Calculated properties

Formula & Case & Functional & Remark & V_rel [Å^3] & Biaxial strain coefficient of the formation energy, (001) plane, tensile strain positive [meV/%] & Slope of defect formation energy vs. axial tensile strain, uniaxial stress in the [100] direction [meV/%] \\
\hline
B2 NiAl & silicon at the aluminum position (Si_Al) & RPBE & not checked against measurements & -2.2 & 14 & 4 \\